DFT results

[r2SCAN+rVV10] Na2HgIn2Cl6 in No. 12: Hg quadrupolar coupling constant CQ (absolute value) = 40.7 MHz, Hg NQR frequency ν_NQR (highest line) = 22.7 MHz